DFT results

HSE06 gives SiC (P-3m1) a calculated minimum direct band gap of 3.67 eV, a density of 3.19 g/cm³ and a decomposition energy (negative if stable) of 96 meV per atom. In experiments on SiC (3C, F-43m), the smallest direct gap is 6.0 eV (298 K). In experiments on SiC (α, P63mc), the density is 3.15 g/cm³ (single crystal, whisker).
HSE06 gives Ir1 P2 (C2/c) a calculated minimum direct band gap of 1.76 eV.
r2SCAN predicts that Ag2 In1 S4 Sc1 (110) (Imma) has an ionisation energy of 5.61 eV.
r2SCAN, from the elastic constants predicts that Na6Ni3Si34 (R-3m) has a v_L (polycrystal) of 8.05 km/s, a v_t (polycrystal) of 4.75 km/s and a Θ_D (elastic) of 592 K.
r2SCAN+U gives Co1 Mn2 O3 (P42/mmc) a B_0 of 102 GPa.
AMSET without the carriers' screening of phonons (r2SCAN's bands fitted to HSE06's, with spin-orbit coupling) gives Be2Si2As3P (C2) a hole mobility at 600 K (AMSET) of 173 cm²/Vs, a Seebeck coefficient calculated with AMSET at 600 K and a hole concentration of 10¹⁹ cm⁻³ of 389 μV K⁻¹, an AMSET hole mobility along the second-best axis at 600 K of 168 cm²/Vs, a hole POP scattering rate at 600 K (undoped crystal) of 18.1 per ps, a ratio of POP to total scattering rate for holes in the pristine crystal at T = 600 K of 80 % and an AMSET-predicted p-type electrical conductivity at a carrier density of 10¹⁹ cm⁻³ and T = 600 K of 128 S/cm.
HSE06 predicts that Ir1 P1 Sn1 (Pmn21) has a calculated minimum direct band gap of 0.73 eV, a density of 10.62 g/cm³ and a decomposition energy (negative if stable) of 112 meV per atom.
PBEsol predicts that Mo1 O8 Re3 (P2) has an atomic volume of 10.4 Å^3/atom.
r2SCAN+rVV10 predicts that Al2 Au1 Li1 Mg1 O5 (P21/m) has a density of 6.30 g/cm³ and a cohesive energy of the solid of 5.49 eV atom⁻¹.
r2SCAN gives Zn3BeS4 (P-4m2) a density of 3.80 g/cm³, a decomposition energy (negative if stable) of 26 meV per atom and a cohesive energy of the solid of 3.52 eV atom⁻¹.
r2SCAN predicts that Cu3HgZn2GaSiTe8 (P222) has a phonon thermal conductivity κ_ph in the direction where it is highest, from the Boltzmann equation with r2SCAN at 300 K of 3.07 W m-1 K-1, a Tr(κ_L)/3 of the isotopically pure material at 300 K (BTE, r2SCAN functional) of 2.98 W m-1 K-1, a Γ_4ph/Γ_total of heat-carrying phonons at 300 K (r2SCAN, BTE) of 16.2 %, a phonon mean free path at 50% cumulative lattice thermal conductivity at 300 K (BTE, r2SCAN) of 85.1 nm, a lattice thermal conductivity along the a axis at 300 K from the Boltzmann transport equation with r2SCAN of 3.07 W m-1 K-1 and a lattice thermal conductivity along the b axis at 300 K (BTE, r2SCAN) of 3.06 W m-1 K-1.
r2SCAN gives Bi2 P1 Zr6 (P-62m) an E_form of -0.70 eV atom⁻¹.